Computed values

HfNb2Zn intermetallic (space group #123) was studied in r2SCAN (remark: elastically unstable), where its density equals 9.98 g/cm³. RaGa2SiS6 (space group #1) was studied in r2SCAN, where its nearest neighbours (Si–S) equals 2.12 Å, its nearest neighbours (Ga–S) equals 2.24 Å and its nearest neighbours (Ra–S) equals 3.51 Å.